According to PBEsol, monoclinic Mo4HgPb in C2/m, no. 12 has a volume of 17.2 Å³/atom.
At the PBE level, Sr2GaSbO6 in Fm-3m (+2% biaxial strain in the (110) plane) shows an electron effective mass of 0.18 m_e.